DFT results

Task: estimate the mBEEF result for a neutral La vacancy (site 3 of 5) in La14YAl (P4/mmm) (32-atom cell, from the pure elements) (remark: doubtful: it includes the strain energy of another functional's geometry).
Answer: E_form 1.4 eV

Task: estimate the r2SCAN result for the (101) surface of TiNb2Ga4 (I4/mmm) (12.6 Å film).
Answer: average nearest-neighbor distance 2.653 Å, z_max − z_min of the slab's atomic positions 10.88 Å and shortest interatomic distance 2.595 Å

Task: estimate the LDA result for a Bi-for-Ag substitution in chalcopyrite silver thioaluminate (I-42d) (substitution level 1/8) (remark: doubtful: it includes the strain energy of another functional's geometry).
Answer: substitution energy E_sub 2.3 eV

Q: What does r2SCAN give for the (001) surface of BaZnSn2 (Cmcm) (9.5 Å film)?
A: The average nearest-neighbor distance is 2.885 Å, the z_max − z_min of the slab's atomic positions is 7.543 Å and the shortest interatomic distance is 2.629 Å.

Q: What does optB88-vdW give for a Cd-for-In substitution in Y2ScInN4 (Pmm2) (substitution level 1/4) (remark: doubtful: the moment doesn't fit the electron count, so bands are partly filled on this k-mesh)?
A: The total spin moment ms of the cell is 0.529 μB and the maximum local spin moment is 0.066 μB.

Task: estimate the r2SCAN result for Y4NbN5 (110) (I4) (d_slab = 10.6 Å).
Answer: work function Φ 2.2 eV

Task: estimate the HISS result for Pd5Ni (110) (P4/mmm) (d_slab = 5.8 Å).
Answer: electronic DOS in a window of about ±0.2 eV centered on the Fermi energy 0.243 states/eV per atom, spin polarization ratio near the Fermi energy -26.36 % and maximum local spin moment 1.593 μB

Q: What does PBEsol give for Mg2InY3Zn3 (Amm2)?
A: The cell volume per atom is 22 Å³/atom.

Q: What does PBEsol give for a neutral Bi-on-Ti antisite defect in CuTi2Bi3 (P-4m2) (24-atom supercell, elemental reference states)?
A: The E_form is 1.6 eV.

Task: estimate the r2SCAN result for Ga substituting for Pt (site 1 of 2) in Pt2Al (Pnma) (1 in 16).
Answer: unit-cell edge length a 5.368 Å, unit-cell parameter b 4.074 Å, lattice constant c 8.029 Å, mean distance between the dopant and its 13 nearest neighbours 2.814 Å and ΔV/V (per-atom volumes) 0.288 %

Q: What does r2SCAN give for V4Pd (010) (Fmmm) (d_slab = 6.4 Å)?
A: The average nearest-neighbor distance is 2.520 Å, the z_max − z_min of the slab's atomic positions is 4.396 Å and the shortest interatomic distance is 2.465 Å.

Task: estimate the HSE06 result for the (100) surface of Ca6ZnAl (I4/mmm) (5.3 Å film) (remark: doubtful).
Answer: electronic DOS in a window of about ±0.2 eV centered on the Fermi energy 0.691 states/eV per atom

Task: estimate the PET-OMat-S (machine-learned potential) result for YAlN2 (Pna21).
Answer: K0 143 GPa

Task: estimate the WC+SOC result for HfZr2Ag (P4/mmm).
Answer: electronic DOS in a window of about ±0.2 eV centered on the Fermi energy 0.777 states/eV per atom

Task: estimate the r2SCAN result for a Zn-for-Mg substitution in Ba2MgPtO6 (Fm-3m) (substitution level 1/4).
Answer: substitution energy E_sub 3.1 eV

Task: estimate the LDA result for HfSnPt2Se8 (C2/m).
Answer: electronic DOS in a window of about ±0.4 eV centered on the Fermi energy 0.231 states/eV per atom

Q: What does OFR2 give for Cu substituting for Co in BaCo2P4 (I4/mmm) (1 in 8) (remark: doubtful: it includes the strain energy of another functional's geometry)?
A: The substitution energy E_sub is 0.7 eV.

Q: What does r2SCAN give for a neutral Zn vacancy (site 6 of 7) in Zn7S5SeTe (R3m) (cell size N_atoms = 42)?
A: The mean outward NN displacement Δr around the defect is -0.014 Å and the largest displacement magnitude among host-lattice atoms is 0.173 Å.

Q: What does vdW-DF-cx give for RbClF (I4/mmm)?
A: The cell volume per atom is 25 Å³/atom.

Q: What does mBEEF give for delafossite copper(I) gallium oxide?
A: The strong-absorption onset (α = 10 μm⁻¹) is 2.978 eV, the optical reflectance for 589 nm light is 18.07 %, the index of refraction n for 589 nm light is 2.479, the extinction coefficient k at 589 nm is 0.000, the index of refraction n for 193 nm light is 1.904 and the extinction coefficient k at 193 nm is 0.779.

Task: estimate the r2SCAN result for a Cr-for-Nb substitution (12-fold site) in Nb5As4 (I4/m) (substitution level 1/15).
Answer: electronic DOS in a window of about ±0.4 eV centered on the Fermi energy 0.417 states/eV per atom

Q: What does r2SCAN give for Ir3InAl2 (110) (P4/mmm) (d_slab = 8.4 Å)?
A: The surface energy is 2.0 J/m².

Task: estimate the r²SCAN+D3(BJ)-ATM result for triberyllium dinitride (10-10) (P6_3/mmc) (d_slab = 4.9 Å).
Answer: E_vac − E_CBM 1.9 eV

Task: estimate the HSE06 result for BaPdIn (C2/m).
Answer: computed bandgap energy 0.0 eV

Task: estimate the HSE06 result for a Bi-for-Pb substitution (site 3 of 3) in Pb3Sn2S4Se (C2) (substitution level 1/15) (remark: doubtful: it includes the strain energy of another functional's geometry).
Answer: substitution energy E_sub 1.0 eV

Task: estimate the r2SCAN result for the (100) surface of VNi (P4/nmm) (8.8 Å film).
Answer: average nearest-neighbor distance 2.400 Å, z_max − z_min of the slab's atomic positions 7.209 Å and shortest interatomic distance 2.364 Å

Q: What does HSE06 give for the (100) surface of CdZn4Se4Te (I-4m2) (8.2 Å film)?
A: The computed bandgap energy is 2.4 eV.

Q: What does HSE06 give for a Ni-for-Cu substitution in chalcopyrite copper indium ditelluride (substitution level 1/10)?
A: The substitution energy E_sub is 0.0 eV.

Task: estimate the PBEsol result for Al2Te2Se (I4_1md).
Answer: cell volume per atom 34 Å³/atom

Task: estimate the PBEsol result for a neutral Zr vacancy in Cs2ZrSe3 (Cmcm) (cell size N_atoms = 24).
Answer: computed widest band gap in the vicinity of the Fermi level 0.389 eV and computed E_LUMO − E_HOMO 0.389 eV

Q: What does r²SCAN+SOC give for a Mg-for-Bi substitution in Bi2Pd (Fm-3m) (substitution level 1/16) (remark: doubtful: it includes the strain energy of another functional's geometry)?
A: The substitution energy E_sub is -0.6 eV.

Q: What does r²SCAN+D3(BJ) give for a Bi-for-Pt substitution (site 2 of 2) in HfPt3S8 (C2/m) (substitution level 1/9)?
A: The substitution energy E_sub is 1.2 eV.